Bis(cyclopentadienyl)dihydridomolybdenum adsorbed on a full inhibitor layer of (dimethylamino)trimethylsilane (bound by SiMe3(NMe2) + H* → SiC3H9* + C2H7N; 2.8 per nm²) on a-SiO2 slab with 4.1 surface OH per nm² (1.45 nm² surface unit cell, gas-phase pressure of 10 Pa) was studied in transition-state theory on optB88-vdW//r2SCAN+rVV10 (remark: not checked against measurements; one patch of a glass that a learned potential made; the slab has a lower form; with estimated vibrations), where its log10 of the equilibrium fractional coverage of the molecular (non-dissociated) precursor state at 250 °C, ignoring its reactions equals -6.3.

Within r2SCAN+rVV10, a surface W atom (bonded to 10 W, and to Cl of the adsorbate; level with the adsorbate-free surface's top heavy atom; one of 5 alike) beside the adsorbed product of the step MoO2Cl* → MoO2* + Cl* (earlier: MoO2Cl2 dissociates at its bond to Cl) on adsorbate-free W(110) (surface concentration Γ = 0.88 nm⁻²) (remark: the product may have lower forms) is found to have a lower end of the W–W bond-length range of 2.66 Å, a d_max(W–W) of 3.16 Å and a d(W–Cl_ads) of 2.57 Å.

A Zn atom (bonded to 4 O; 2.47 Å from the defect) at an O vacancy holding one H (charge -1; as H on metal; the missing O was bonded to 1 In and 2 Zn; nearest metals Zn at 1.2 Å, In at 1.9 Å, Zn at 2.1 Å, Ga at 3.1 Å and Zn at 3.7 Å) in a-InGaZnO4 (low density, 5.53 g/cc) was studied in r²SCAN (remark: such values missed their lab check; a learned potential made the glass; metals trap two of the electrons, and in HSE06 such forms are almost never as stable as charge +1; includes a lasting rearrangement of the glass), where its C_Q (e²qQ/h) of ⁶⁷Zn equals 35.5 MHz and its electric-field-gradient (EFG) asymmetry η equals 0.63.

one Ni atom on free-standing graphene with a six-atom hole (one ring) whose 6 rim atoms each carry one F was studied in rev-vdW-DF2 on r2SCAN+rVV10 geometries (remark: not checked against measurements; a trap on the path costs more to leave), where its ΔE‡ for passage through the sheet, relative to the landing site equals 1.18 eV.

Within LAK on r2SCAN geometries, an O atom (neighbours Ga at 1.79 Å (which has 4 O), Ga at 1.91 Å (5 O), Ga at 2.19 Å (4 O); 2.47 Å from the defect) at an O vacancy holding one H (charge -1; as H on metal; the missing O was bonded to 3 Ga; nearest metals Ga at 1.7 Å, Ga at 1.9 Å, Ga at 2.2 Å, Ga at 2.7 Å and Ga at 3.2 Å) in amorphous Ga2O3 (remark: such values missed their lab check; a learned potential made the glass; metals trap two of the electrons, and in HSE06 such forms are almost never as stable as charge +1) is found to have a ¹⁷O quadrupole coupling C_Q (eQV_zz/h) of 5.21 MHz and an electric-field-gradient (EFG) asymmetry η of 0.67.

Within scalar-relativistic ωB97M-V, an isolated pair of neutral Ni and Pt atoms (lowest electronic state found, relative to the separate atoms) (remark: not checked against measurements) is found to have a pair interaction energy at an interatomic distance of 0.35 Å of 7706.6 eV, a pair interaction energy at an interatomic distance of 0.4 Å of 5218.5 eV, a pair interaction energy at an interatomic distance of 0.45 Å of 3662.1 eV, a pair interaction energy at an interatomic distance of 0.5 Å of 2635.7 eV, a pair interaction energy at an interatomic distance of 0.6 Å of 1399.2 eV and a pair interaction energy at an interatomic distance of 0.7 Å of 758.9 eV.

an atomic fluorine overlayer on the Si/Ti-terminated (131) surface of C54-phase TiSi2 (a < b < c setting) (A = 1.11 nm²) was studied in RPBE//rev-vdW-DF2 (remark: not checked against measurements; the surface itself rearranges; lies above a mixture of thinner and denser layers in rev-vdW-DF2), where its mean formation energy per adsorbate at 14.5 per nm², against F2(g) equals -3.40 eV.

the surface reaction NH3* + I* ⟶ NH2* + HI* on the Cu(111) slab was studied in r2SCAN+rVV10//rev-vdW-DF2 (remark: not checked against measurements), where its energy of reaction with all species adsorbed separately equals 2.29 eV.